DFT results

With HSE, we obtain for a (100)-oriented slab of YRh2Ga2 (around 8 Å in thickness, indices relative to the ordered structure's axes, outermost Ga exchanged for Ge) a N(E) within ~0.2 eV of E_F of 0.487 states/eV per atom. Calculations on the (100) surface of KMnTe2 (space group I-4m2) (4.3 Å film) with r²SCAN yield a N(E) within ~0.2 eV of E_F of 0.511 states/eV per atom, an electron spin polarization in an energy window around E_F of 69.36 % and a largest atomic spin magnetic moment of 4.185 μB. Calculations on a 2D slab of monoclinic NiCuS4 (space group C2/c) (layer number N = 1) with rVV10 (remark: doubtful: the average over energy may be far from the value at the Fermi level itself, and can even change the other way) yield a N(E) within ~0.2 eV of E_F of 0.555 states/eV per atom. With GGA-PBEsol, we obtain for tetragonal BaSr4Ca (101) (space group P4/mmm) (thickness t = 13.3 Å) a N(E) within ~0.2 eV of E_F of 1.385 states/eV per atom. With HSE, we obtain for tetragonal Mg4ZnGa (space group P4/mmm) a N(E) within ~0.2 eV of E_F of 0.304 states/eV per atom. Calculations on orthorhombic Cr3CAs (110) (space group Cmcm) (thickness t = 8.4 Å) with HSE (remark: not the ground state) yield a N(E) within ~0.2 eV of E_F of 0.269 states/eV per atom, an electron spin polarization in an energy window around E_F of 30.81 % and a largest atomic spin magnetic moment of 3.239 μB. With GGA-PBEsol, we obtain for orthorhombic Mg3Zn9Al2 (010) (space group Immm) (thickness t = 9.5 Å) (remark: doubtful) a N(E) within ~0.2 eV of E_F of 0.333 states/eV per atom. Calculations on tetragonal Co2PdNi (space group I-4m2) with r²SCAN yield a N(E) within ~0.2 eV of E_F of 0.785 states/eV per atom, a mean carrier speed at the Fermi energy of 3.900 10⁵ m/s, an electron spin polarization in an energy window around E_F of -66.33 % and a largest atomic spin magnetic moment of 2.089 μB.